crystal  space group  case  theory  V/N [A^3/atom]
Ni4OF6  P-1, no. 2  -  r2SCAN+U  11.1
Cd8Ag15KSi8Se24S8  P1, no. 1  no spin  HSEsol  24.3
Ag8NbP7N16  C2  -  r2SCANh  11.5
Ti14Na3N18  P-31m, no. 162  -  DFT-r2SCAN  10.4
Al2TeO6  P42/mnm, no. 136  -  DFT-HSE06  9.6
In2ONF  Ibca, no. 73  -  r2SCAN+rVV10  13.7
Pb6Bi3Nb5Se19  Amm2  -  r2SCAN+rVV10  25.1
PtRuNi2  P4/mmm, no. 123  -  DFT-r2SCAN  12.9
AlTiAg2  P4mm, no. 99  -  DFT-r2SCAN  16.6
Ta3Sn2B4  Immm  -  DFT-r2SCAN  13.7
YInAl2O6  Pmn21  -  DFT-r2SCAN  10.0
Ti2HoNaO6  Pmn21, no. 31  -  DFT-r2SCAN  10.9